DFT results

evGW0@PBEsol run on orthorhombic InHI (space group Immm, no. 71) finished: computed band gap = 2.50 eV
r2SCAN0 run on tetragonal Cu2CdGeTe4 (space group I-42m, no. 121) finished: computed band gap = 1.44 eV
LAK run on tetragonal CsLiCl2 (space group P4/nmm, no. 129) finished: computed band gap = 5.84 eV
HSEsol run on tetragonal YScAu (space group I4mm, no. 107) finished: computed band gap = 0.00 eV
DFT-HSE06 run on IrPTe (space group P213), on the lattice of IrAsTe finished: computed band gap = 1.79 eV
DFT-HSE06 run on tetragonal ZrNbGe2Sb2 (space group P4mm, no. 99), -3% biaxial (001) strain at constant perpendicular cell length finished: computed band gap = 0.00 eV
DFT-HSE06 run on tetragonal WCu2 (space group I4/mmm, no. 139) finished: computed band gap = 0.00 eV
DFT-HSE06 run on orthorhombic InAlP2 (space group Pmm2, no. 25) finished: computed band gap = 2.19 eV; vs experiment: Al0.5In0.5P (alloy, F-43m): smallest direct gap = 2.61 eV (film, 6e+17 carriers per cm³, p-type cladding layer in laser structure, photoreflectance)